{"compound": "two-Si-backed N dangling-bond trap near Si3N4 on polar-face GaN", "system": "2.4 Å into the amorphous Si3N4 from interface 2, the N face, (000-1), of GaN against Si3N4, total charge +1, reaction: N-H + H on an anion → bare N + H2", "method": "HSE", "remark": "one path at one site in one model; not checked against measurements", "EIS relative to isolated DB⁰ + H2(g) + h⁺ at the GaN VBM [eV]": -3.58, "energy of the transition structure minus the summed energies of a lone neutral dangling bond, a gas-phase H2 molecule and a hole at the GaN VB maximum [eV]": -0.42}